r2SCAN+rVV10 gives a slab model of the orthorhombic Pca21 ZrO₂ (100) surface (free-standing, 2 cation layers) (polar axis [001], H₂O-covered surfaces (2 H₂O/26 Å² each)) (remark: not checked against measurements) a mean d(M–OH) for surface OH bonded to 2 cations of 2.22 angstrom, an average Bader charge per surface OH group with 2 cation neighbors of -0.70 e, an avg. M–H₂O bond length (surface H₂O, bound to 1 cation) of 2.34 angstrom and a mean QTAIM charge of surface H₂O with 1 nearest-neighbour cation of 0.01 e.
r2SCAN+rVV10 predicts that a free-standing Hf₀.₅Zr₀.₅O₂ slab (parent phase: monoclinic P21/c, orientation: (111), cation layers: 5) (interleaved Hf and Zr planes, top and bottom surfaces each with 5 H₂O adsorbed per 49 Å² cell) (remark: not checked against measurements; some molecules are loosely bound and turn easily; sensitive to the arrangement of H) has an average bond length d of OH with 2 cation neighbors on the lower-vacuum-level side of 2.13 angstrom, a mean net charge per OH from Bader analysis (bound to 2 cations, lower-vacuum-level face) of -0.68 e, a mean Bader charge of H2O bound to no cations (at the face with the lower vacuum level) of -0.02 e, a mean d(cation–H₂O) for H₂O bonded to 1 cation on the face with lower E_vac of 2.32 angstrom and an average Bader charge q(H₂O) at sites with 1 nearest-neighbour cation on the face of lower vacuum level of 0.01 e.